Simulation summary

When NaMg11Hf11TiB48 (P6/mmm, #191) is calculated with r2SCAN meta-GGA, the magnetic moment per atom is 0.00 Bohr magnetons per atom.
When CoAs (Pnma, #62) is calculated with r2SCAN meta-GGA, the magnetic moment per atom is 0.17 Bohr magnetons per atom.